Computed values

Task: estimate the r²SCAN+rVV10, averaged at 300 K result for ordered BiSI0.5Br0.5 (space group #25).
Answer: direction-averaged hole mass 0.78 mₑ

Task: estimate the r²SCAN+rVV10, averaged at 300 K result for RbHgSeBr (space group C2221).
Answer: direction-averaged hole mass 1.64 mₑ

Q: What does r²SCAN+rVV10, averaged at 300 K give for Tl2ZnS4 (space group #11)?
A: The direction-averaged hole mass is 1.35 mₑ.

Q: What does r²SCAN+rVV10, averaged at 300 K give for zinc phosphorus triselenide (Zn2P2Se6) (space group #12)?
A: The direction-averaged hole mass is 0.61 mₑ.

Task: estimate the r²SCAN+rVV10, averaged at 300 K result for AgCdScI6 (space group P312).
Answer: direction-averaged hole mass 0.82 mₑ

Task: estimate the r²SCAN, averaged at 300 K result for CaSb2O6 (space group P63/mcm).
Answer: direction-averaged hole mass 2.34 mₑ

Q: What does a calculation of effective masses (r²SCAN on HSE06's structure, without spin-orbit coupling) give for Ruddlesden–Popper K2SrTa2O7?
A: The direction-averaged hole mass is 3.90 mₑ, the m*_DOS,e is 1.14 mₑ, the m*_e along the lightest axis is 0.31 mₑ, the energy separation to the next conduction band at the CBM is 0.11 eV, the valence-band DOS effective mass is 6.99 mₑ and the lowest hole effective mass in any crystal direction is 2.68 mₑ.

Q: What does r²SCAN, averaged at 300 K give for CaAc2O3Te (space group #12)?
A: The direction-averaged hole mass is 0.60 mₑ.